Calculated properties

Within r²SCAN, bulk SiGe (F-43m) in which S substitutes for 6.25% of the Ge (N_S = 1.5×10²¹ cm⁻³) (atomically ordered alloy, regular array of charge-neutral dopants, local symmetry -43m, undoped lattice constants from r2SCAN) (remark: not checked against measurements) is found to have a mean NN distance d_NN of S of 2.473 Å, a shift of S away from its nominal lattice site of 0.00 Å and an average distance from the original host atom to its nearest neighbors before substitution of 2.402 Å.
Within r²SCAN, F-43m AlP containing 7.6×10²⁰ cm⁻³ of S_P defects (3.12% of P sites) (periodic dopant array, charge state q = 0, cell fixed to the undoped r2SCAN lattice, local symmetry -43m) (remark: not checked against measurements) is found to have a mean NN distance d_NN of S of 2.442 Å, a shift of S away from its nominal lattice site of 0.00 Å and an average distance from the original host atom to its nearest neighbors before substitution of 2.372 Å.
GaP (F-43m) with S on 3.12% of the P sites (7.7×10²⁰ cm⁻³) (periodic array of neutral dopants, at the undoped r2SCAN lattice, site symmetry -43m) was studied in r²SCAN (remark: not checked against measurements), where its mean NN distance d_NN of S equals 2.449 Å, its shift of S away from its nominal lattice site equals 0.00 Å and its average distance from the original host atom to its nearest neighbors before substitution equals 2.361 Å.